Crystal  Symmetry  Case  Functional  Remark  Result
product complex for the gas-phase ligand-exchange reaction HfCl4 + GeH4 → HfHCl3 + GeH3Cl  -  2S+1 = 1  ωB97X-D3(BJ)  -  entropy with respect to the infinitely separated reactants (298 K, 1 bar) -117.3 J/(mol K); Hirshfeld group charge Q of the atoms originating from the first reactant -0.10 e
reaction Co(iPr-dad)2* → Co(iPr-dad)* + iPr-dad* on Si-terminated CoSi2(111) precovered with 6.1 H per nm²  -  1.49 nm² cell, iPr-dad: 1,4-diisopropyl-1,4-diazabutadiene  RPBE//rev-vdW-DF2  a structure isn't fully relaxed; the reactant is unbound in this method, so this means little  activation energy (Ea) relative to the adsorbed reactant state 1.94 eV
ZnInGaO4  R3m, #160  N_O, ordered model, O site coordinated by 3 Ga and 1 Zn, charge state -1  PBEsol (partly with r²SCAN force constants) + T-matrix  not checked against measurements; the defect's scattering is probably a little low; a charged defect's resonance can depend on the cell's size; the real, disordered material conducts heat much less well  lowest-lying phonon scattering resonance frequency, phase-shift derived, sharp or broad 2.4 THz
4H-SiC  -  F_i–Cl_C pair, 4H polytype, charge +1, spin 1/2, on the hexagonal site of C, about C1 symmetry, nucleus: C with 4 Si at 1.84 to 1.91 Å, 1.84 Å from the atom with the most spin  HSE  -  smallest-magnitude principal component of the carbon-13 HFC tensor 24.0 MHz; ¹³C hyperfine tensor eigenvalue with the second-largest absolute value 24.1 MHz; largest-magnitude principal component of the carbon-13 HFC tensor 27.7 MHz; core polarisation term of the ¹³C isotropic HFCC 0.77 MHz